First-principles data

Compound	Space group	Case	Functional	Remark	net magnetic moment μ [μB/atom]	experimental value
MnFeGe	Pnma	-	HSE06	-	1.87	-
(10-10) D019 Fe3Ga surface	-	4.4 Å film	HSE06	-	1.99	-
CoPt7	Fm-3m	-	WC	-	0.46	-
MnCo2Ge	I4/mmm	-	rev-vdW-DF2	-	1.25	MnCo2Ge (Fm-3m): saturation moment per atom = 1.27 μB (magnetisation measurement)
K2OsRuO6	R-3m	-	PBEsol	-	0.05	-
(001) TaTi2O6 surface	P4_2/mnm	8.9 Å film	BLYP	-	0.11	-
MnCo2Al	-	slab model of the (110) surface, about 10 Å thick, with Zn for the outermost Al	PBEsol	-	1.04	-
(110) FeCo5 surface	P4/mmm	6.9 Å film	HSE06	doubtful: the cells may be in different spin or electronic states, so their differences needn't come from the stated change	2.11	-
Co2NiCu	P3m1	-	r2SCAN	-	1.06	-
Fe3Pt4Ni2	C2/m	(100) surface, 7.8 Å film	PBEsol	-	1.29	-
RhMn2NiSe8	C2/m	-	r2SCAN+rVV10	not the ground state	0.47	-
scheelite-type praseodymium(III) arsenate	-	-	rMS-RPBEl	-	0.33	-
LaNiO6I	P312	-	r2SCAN+rVV10	-	0.22	-
Mg3Tb	Fm-3m	-	PBEsol	-	1.45	-
Ni2MnIn	Fm-3m	(110) surface, 8.4 Å film	PBEsol	-	1.08	-
(10-10) CoCuSn2 surface	P-3m1	3.4 Å film	LDA	-	0.21	-